Simulation summary

With HSE06 hybrid DFT, we obtain for the (101) surface of Ti2Ge (space group I4/mcm) (7.8 Å film) an average DOS within approximately ±0.2 eV of the Fermi level of 0.470 states/eV per atom.
Calculations on a sheet of TaPtSe3Te (space group Cm) (4 layers) with rVV10 yield an average DOS within approximately ±0.2 eV of the Fermi level of 0.598 states/eV per atom.
With DFT (PBEsol), we obtain for Ti at the Y position (Ti_Y) in Ba2CaYTe4 (space group P2/m) (1 in every 4 substituted) a substitution energy E_sub of 2.45 eV.
With PET-MAD-S 1.6 (machine-learned potential), we obtain for a ScRuIn(10-10) slab (space group P-62m) (4.4 Å slab) a surface energy γ of 1.35 J m-2.
Calculations on MgSc2CSb (space group P2/m) with r2SCAN meta-GGA yield an a-axis length of 4.340 Å, a unit-cell edge length b of 4.568 Å and a c-axis lattice parameter of 4.561 Å.
With r2SCAN meta-GGA, we obtain for ordered Sn0.25Si0.75O2 (space group P3) (remark: doubtful) a directionally averaged hole effective mass (harmonic mean) of 2.406 m0.
With PBEsol+DMFT, we obtain for a V2Ni3(001) slab (space group Cmcm) (8.2 Å slab) a theoretical bandgap energy of 0.00 eV.
Calculations on a neutral Mg vacancy defect (v_Mg) (site 1 of 3) in Mg3TiRh4 (space group P4/mmm) (32-atom host supercell) with HSE06 hybrid DFT yield an average DOS within approximately ±0.4 eV of the Fermi level of 0.367 states/eV per atom.
Calculations on W at the Zr position (W_Zr) in Zr2RhPt3Si4 (space group P-4m2) (1 in every 8 substituted) with DFT (PBEsol) yield an average DOS within approximately ±0.4 eV of the Fermi level of 0.353 states/eV per atom.
With DFT (PBEsol), we obtain for ordered LaCoGe0.5Si0.5 (space group P4mm) (remark: doubtful: the average over energy may be far from the value at the Fermi level itself, and can even change the other way) an average DOS within approximately ±0.4 eV of the Fermi level of 0.723 states/eV per atom and a spin polarisation in the vicinity of the Fermi level of 13.36 %.
Calculations on MgPdF4 (space group Cmmm) with DFT (PBEsol) yield a formation energy of -2.16 eV atom⁻¹.
With HSEsol, we obtain for an ordered Mg0.2Zn0.8Se(100) slab (space group I-4) (4.5 Å slab) a conduction band minimum below the vacuum level of 3.61 eV.
Calculations on a Na3Sr3Sb2Bi(10-10) slab (space group P-62m) (7.1 Å slab) with HSE06 hybrid DFT yield a theoretical smallest direct gap of 0.662 eV.
With GAM, we obtain for Re at the Ni position (Re_Ni) in L12 Ni3Ge (1 in every 24 substituted) an average DOS within approximately ±0.4 eV of the Fermi level of 0.813 states/eV per atom.
Calculations on a K2CdSbH(010) slab (space group P2_1/m) (9.6 Å slab) with DFT-LDA (remark: doubtful: it includes the strain energy of another functional's geometry) yield a surface energy γ of 0.39 J m-2.
With r2SCAN+rVV10, we obtain for a neutral Al vacancy (site 5 of 7) in CoAl3 (space group P-1) (32-atom cell) an average DOS within approximately ±0.4 eV of the Fermi level of 0.355 states/eV per atom.